Calculated properties

crystal  space group  case  method  remark  result
TiPtNi2Si4  #6  -  r2SCAN+rVV10  -  density of states N(E) averaged over approximately E_F ± 0.4 eV 0.507 states/eV per atom
(001)-oriented B27 FeB surface  -  4.0-Å-thick slab  DFT-PBEsol  -  surface energy σ 3.18 J m⁻²
ordered In0.5Al0.5P  #160  neutral Va_{Al} (site 3 of 4), 48-atom cell, chemical potentials of the pure elements  PBE+D3  doubtful: it includes the strain energy of another functional's geometry  defect formation enthalpy ΔH_f 4.95 eV
(001)-oriented ordered PtGe0.5Si0.5 surface  #14  3.7-Å-thick slab  PET-OMAD-S (machine-learned potential)  -  surface energy σ 1.15 J m⁻²
MoNbS4  #187  neutral Va_{Nb}, -1.2% biaxial (0001) strain, 24-atom supercell, elemental reference states  DFT-PBEsol  doubtful: it includes the strain energy of another functional's geometry  defect formation enthalpy ΔH_f 5.69 eV
ordered Sn0.1Si0.4Ge0.5  #8  Sb_{Si} (site 1 of 4), 1 out of 12  DFT-PBEsol  doubtful  cell parameter a 13.30 angstrom; c-axis lattice parameter 9.811 angstrom
InAlO3  #167  -  MACE-MPA-0 (machine-learned potential)  -  ΔH_f -2.35 eV per atom
(010)-oriented ordered Sb2Se1.5Te1.5 surface  #12  8.3-Å-thick slab  DFT-PBEsol  -  mean nearest-neighbour (NN) spacing 2.682 angstrom; extent of the slab's atomic coordinates along the surface normal 8.077 angstrom; shortest interatomic distance 2.566 angstrom
Li2Si2O5  Ccc2  -  HSE06@PBE  -  calculated largest E_g near the Fermi energy 7.074 eV; calculated E_gap (HOMO-LUMO) 7.074 eV
(11-20)-oriented CaGeSi surface  #160  11.8-Å-thick slab  DFT-r2SCAN  -  density of states N(E) averaged over approximately E_F ± 0.2 eV 0.193 states/eV per atom
CdPSe3  #148  two-dimensional (2D) nanosheet, thickness 1 layer  PBE0@PBE  -  VBM depth below vacuum 6.58 eV
K2PtBr4  #123  neutral Va_{Pt}, biaxially strained by +2.4% in the (001) plane (ordered-cell indices), supercell of 28 atoms, chemical potentials of the pure elements  MACE-MPA-0 (machine-learned potential)  -  defect formation enthalpy ΔH_f 1.49 eV